Within r²SCAN, tetragonal Mg6RhAg [I4/mmm, #139] is found to have a formation enthalpy of -0.20 eV per atom.
Within rev-vdW-DF2, monoclinic Ta6C5 [C2/m, #12] is found to have a density of states within about 0.4 eV of the Fermi energy of 0.323 states/eV per atom.
Y2Ag2Se3S [Cm] (at 6 GPa) was studied in r²SCAN, where its ε(0) equals 14.9.
rhombohedral ordered Cd0.25Zn0.75O [R3m, #160] (pressure: 3 GPa) was studied in HSE06, where its lowest zone-center optical phonon frequency (negative if imaginary) equals 44.08 1/cm.
orthorhombic LaLuIr4B4N2 [Cmmm, #65] was studied in r²SCAN-L, where its average volume per atom equals 12.6 Å3/atom.
Within PET-MAD-S 1.6 (machine-learned potential), Ta2MoLi [P4/mmm] is found to have a G_VRH of 55.67 GPa, a Young's modulus E in the Hill approximation of 148.0 GPa, a C11 of 237.2 GPa, a C12 of 144.6 GPa, a C13 of 91.34 GPa and a C33 of 192.9 GPa.
Within PET-OMat-S (machine-learned potential), rhombohedral ordered Hg0.6Zn0.4Se0.4Te0.6 [R3m, #160] is found to have a K0 of 39 GPa.
Within HISS, tetragonal BeZn2CdS4 [P-42m, #111] (keeping the BeZn2CdSe4 lattice) is found to have a calculated minimum direct energy gap of 3.193 eV.